Simulation summary

When Cu₂NpO₄ (space group #12) is calculated with r2SCAN meta-GGA, the formation energy per atom is -1.89 eV/atom.

We ran r2SCAN meta-GGA on Y₈Ag₂In (space group #12) and found that its formation energy per atom is -0.22 eV/atom.

When CsCdNpSe₃ (space group #63) is calculated with r2SCAN+rVV10, the formation energy per atom is -1.46 eV/atom.

When ScPtCu (space group #63) is calculated with r2SCAN meta-GGA, the formation energy per atom is -0.76 eV/atom.

When CaTmCuSe₃ (space group #63) is calculated with r2SCAN meta-GGA, the formation energy per atom is -1.73 eV/atom.

We ran r2SCAN meta-GGA on Ag₅Sb (space group #65) and found that its formation energy per atom is 0.04 eV/atom.

We ran r2SCAN meta-GGA on Nb₂VMo₂ (space group #166) and found that its formation energy per atom is -0.07 eV/atom.

When MnZr2TiS6 (space group R3) is calculated with r2SCAN meta-GGA, the formation energy per atom is -1.56 eV/atom.

We ran r2SCAN meta-GGA on Pd₄In₃ (space group #148) and found that its formation energy per atom is -0.56 eV/atom.

When La₃ScAu₂ (space group #72) is calculated with r2SCAN meta-GGA, the formation energy per atom is -0.61 eV/atom.

We ran r2SCAN meta-GGA on Ag₂AuGa₂ (space group #15) and found that its formation energy per atom is -0.03 eV/atom.

We ran r2SCAN meta-GGA on LiSi₂As₃ (space group #9) and found that its formation energy per atom is -0.27 eV/atom.

We ran r2SCAN meta-GGA on NaLi2RuH5 (space group Immm) and found that its formation energy per atom is -0.39 eV/atom.

When Rb₂CePmS₄ (space group #10) is calculated with r2SCAN+rVV10, the formation energy per atom is -2.14 eV/atom.

When AuInBi (space group #12) is calculated with r2SCAN+rVV10, the formation energy per atom is -0.14 eV/atom.

When Cs3Tb2DyTe6 (space group C2/m) is calculated with r2SCAN+rVV10, the formation energy per atom is -1.67 eV/atom.